Task: estimate the DFT (LDA) result for a (001) surface slab of TiGe2 (roughly 11 Å in thickness, outermost Ti sites occupied by Mo).
Answer: near-Fermi-level density of states (DOS, window half-width ≈ 0.2 eV) 0.720 states/eV per atom

Q: What does DFT-r2SCAN give for a (010) film of CsRb (about 13 Å thick (on the ordered crystal's own axes))?
A: The near-Fermi-level density of states (DOS, window half-width ≈ 0.2 eV) is 0.993 states/eV per atom.

Q: What does DFT-PBEsol give for a (001) surface slab of Ru2Al3 (roughly 7 angstroms thick) (remark: doubtful)?
A: The near-Fermi-level density of states (DOS, window half-width ≈ 0.2 eV) is 0.199 states/eV per atom.

Task: estimate the DFT-r2SCAN result for a (111) surface slab of Cu (roughly 10 Å in thickness, outermost Cu sites occupied by In).
Answer: near-Fermi-level density of states (DOS, window half-width ≈ 0.2 eV) 0.272 states/eV per atom

Task: estimate the r²SCAN+rVV10 result for the (11-20) surface of HfNb2 in P-3m1 (7.1 Å film).
Answer: near-Fermi-level density of states (DOS, window half-width ≈ 0.2 eV) 1.377 states/eV per atom

Q: What does DFT-PBE give for the (110) facet of tetragonal Hf5CN4 in #87 (5.1 Å thick layer)?
A: The near-Fermi-level density of states (DOS, window half-width ≈ 0.2 eV) is 0.283 states/eV per atom.

Task: estimate the DFT-PBEsol result for the (001) facet of B20 MnSi (8.9 Å thick layer).
Answer: near-Fermi-level density of states (DOS, window half-width ≈ 0.2 eV) 0.570 states/eV per atom, spin polarization near the Fermi level -38.82 % and maximum spin magnetic moment on a single atom 2.708 μ_B

Task: estimate the DFT (LDA) result for the (111) surface of L12 TiPt3 in Pm-3m (4.5 Å film).
Answer: near-Fermi-level density of states (DOS, window half-width ≈ 0.2 eV) 1.137 states/eV per atom

Q: What does DFT-PBEsol give for the (110) facet of tetragonal AgSn2 in #139 (4.6 Å thick layer) (remark: doubtful)?
A: The near-Fermi-level density of states (DOS, window half-width ≈ 0.2 eV) is 0.352 states/eV per atom.

Task: estimate the DFT (LDA) result for a sheet of 4Hc-TaSe2 in P63mc (1 layer).
Answer: near-Fermi-level density of states (DOS, window half-width ≈ 0.2 eV) 0.817 states/eV per atom

Task: estimate the DFT (LDA) result for the (100) facet of tetragonal Ni3Fe in #139 (5.3 Å thick layer).
Answer: near-Fermi-level density of states (DOS, window half-width ≈ 0.2 eV) 1.180 states/eV per atom, spin polarization near the Fermi level -66.55 % and maximum spin magnetic moment on a single atom 3.054 μ_B

Task: estimate the PW91 result for the (110) facet of cubic MnFePdSi in #216 (4.1 Å thick layer).
Answer: near-Fermi-level density of states (DOS, window half-width ≈ 0.2 eV) 0.822 states/eV per atom, spin polarization near the Fermi level -7.27 % and maximum spin magnetic moment on a single atom 3.524 μ_B

Task: estimate the DFT-PBE result for the (110) facet of orthorhombic Mo2Pt3Pd in #25 (9.0 Å thick layer).
Answer: near-Fermi-level density of states (DOS, window half-width ≈ 0.2 eV) 0.698 states/eV per atom

Task: estimate the vdW-DF-cx result for LaPdGa3 in I-4m2.
Answer: near-Fermi-level density of states (DOS, window half-width ≈ 0.2 eV) 0.411 states/eV per atom

Task: estimate the DFT (LDA) result for orthorhombic TiNiSi2 in #31.
Answer: near-Fermi-level density of states (DOS, window half-width ≈ 0.2 eV) 0.371 states/eV per atom

Q: What does DFT-PBE give for the (10-10) facet of hexagonal PtTe in #194 (7.3 Å thick layer)?
A: The near-Fermi-level density of states (DOS, window half-width ≈ 0.2 eV) is 0.523 states/eV per atom.

Task: estimate the DFT-PBE result for the (10-11) facet of hexagonal NaIn2 in #191 (8.3 Å thick layer).
Answer: near-Fermi-level density of states (DOS, window half-width ≈ 0.2 eV) 0.508 states/eV per atom

Q: What does DFT-PBE give for the (010) facet of monoclinic ordered TiSi0.5Ge0.5 in #12 (3.7 Å thick layer)?
A: The near-Fermi-level density of states (DOS, window half-width ≈ 0.2 eV) is 1.577 states/eV per atom.

Task: estimate the DFT (LDA) result for a two-dimensional structure of hexagonal NbSe2 in #194 (1 monolayer).
Answer: near-Fermi-level density of states (DOS, window half-width ≈ 0.2 eV) 0.867 states/eV per atom

Task: estimate the PBE+D3(BJ) result for a two-dimensional structure of orthorhombic MgSnO2I2 in #25 (1 monolayer).
Answer: near-Fermi-level density of states (DOS, window half-width ≈ 0.2 eV) 0.372 states/eV per atom

Task: estimate the PW91 result for the (100) facet of tetragonal KCoMnAs2 in #119 (3.8 Å thick layer).
Answer: near-Fermi-level density of states (DOS, window half-width ≈ 0.2 eV) 0.489 states/eV per atom, spin polarization near the Fermi level -53.06 % and maximum spin magnetic moment on a single atom 3.548 μ_B

Task: estimate the revPBE result for a (110) surface slab of CuSe (roughly 8 angstroms thick).
Answer: near-Fermi-level density of states (DOS, window half-width ≈ 0.2 eV) 0.865 states/eV per atom

Q: What does DFT-PBEsol give for a (001) surface slab of HfC (roughly 12 Å in thickness, outermost Hf sites occupied by Zr)?
A: The near-Fermi-level density of states (DOS, window half-width ≈ 0.2 eV) is 0.157 states/eV per atom.

Task: estimate the DFT-PBE result for the (11-20) facet of WC-type MoP (6.5 Å thick layer).
Answer: near-Fermi-level density of states (DOS, window half-width ≈ 0.2 eV) 0.790 states/eV per atom